Calculated properties

3C-SiC (F-43m), Rh on Si's site, 3C polytype, charge 0, spin 1/2, about C3v symmetry, nucleus: Si with 4 C at 1.86 to 1.89 Å, 3.1 Å from the atom with the most spin, mean of 3 alike by hybrid DFT (HSE06) (remark: the isotropic part lacks core polarization) -> weakest principal silicon-29 hyperfine coupling 12.7 MHz, middle principal silicon-29 HFC value by magnitude 13.5 MHz, ²⁹Si A-tensor eigenvalue of greatest magnitude 14.2 MHz
diamond cubic elemental silicon, substitutional gold atom adjacent to interstitial chromium (Au_Si–Cr_i), charge +1, spin 1, about C3v symmetry, nucleus: Si with 4 Si at 2.34 to 2.35 Å, 4.82 Å from the atom with the most spin, mean of 3 alike by hybrid DFT (HSE06) (remark: may be spin-contaminated; the isotropic part lacks core polarization) -> weakest principal silicon-29 hyperfine coupling -4.05 MHz, middle principal silicon-29 HFC value by magnitude -7.98 MHz, ²⁹Si A-tensor eigenvalue of greatest magnitude -8.11 MHz